Crystal	Symmetry	Method	Bulk elastic modulus [GPa]
TlVOBr₃Cl	P1	DFT-LDA	28